DFT results

When BeHg₂ZnTe₄ [R3m, #160] (+2.4% biaxial strain in the (10-10) plane, other dimensions held) is calculated with MACE-MPA-0 (machine-learned potential), the lowest q = 0 optical phonon frequency ν_opt (minus sign if imaginary) is 22.92 cm-1. When ScNiRhSi₂ [I4̄m2, #119] is calculated with r2SCAN-L, the E_f is -0.8 eV/atom. We ran DFT-PBEsol on Ga₃InNAs₃ [Pmm2, #25] and found that its polycrystalline transverse sound velocity is 2.609 km s⁻¹ and its Debye temperature from elastic wave velocities is 316.6 K. When Cs₂PbCl₂At₂ [I4/mmm, #139] (+2% uniaxial strain along [110], other dimensions held) is calculated with DFT-HSE06, the computed bandgap is 3.1 eV. When TiRh₅ [Cmmm, #65] (at 5 GPa) is calculated with DFT-HSE06, the computed bandgap is 0.0 eV. We ran PET-MAD-S 1.6 (machine-learned potential) on CaZn₂P₂ [P3̄m1, #164] (+4.5% uniaxial strain along [11-20], other dimensions held) and found that its total energy per atom referenced to zero strain is 16.02 meV/atom and its tension-positive uniaxial stress is 5.728 GPa. We ran DFT-r2SCAN on CdPb₄SSe₄ [I4̄m2, #119] (on the lattice of CdHg4SSe4) and found that its avg. NN distance rNN is 2.619 Å and its mean distance between the lead site and the 4 closest atoms is 2.699 Å. When Zn3CdSSe2Te [P1] is calculated with DFT-HSE06, the computed min. direct gap is 2.003 eV. We ran DFT-HSE06 on InGa₃Al₂N₆ [Cm, #8] and found that its lowest q = 0 optical phonon frequency ν_opt (minus sign if imaginary) is 102.1 cm-1. When Li₂LaScTe₄ [P2/m, #10] (on the lattice of Li2LaYTe4) is calculated with DFT-r2SCAN, the avg. NN distance rNN is 3.065 Å and the mean distance between the scandium site and the 6 closest atoms is 3.020 Å. We ran HISS on NaIn₂BiI₆ [R3, #146] and found that its computed bandgap is 2.8 eV. We ran MS-PBEl on InGa₅Sb₆ [R3, #146] and found that its cell volume per atom is 30 Å3/atom. When BeHg2STe2 [P3m1] is calculated with PET-OMat-S (machine-learned potential), the cell volume per atom is 29 Å3/atom. When YBS₃ [C2/m, #12] (+2.25% biaxial strain in the (001) plane) is calculated with DFT-HSE06, the cell volume per atom is 19 Å3/atom. We ran DFT-HSE06 on AgGaSTe [Cc, #9] and found that its cell volume per atom is 26 Å3/atom. We ran DD-r2SCANH on ZnHfN2 [P3m1] (+3% uniaxial strain along [0001]) and found that its computed bandgap is 3.3 eV.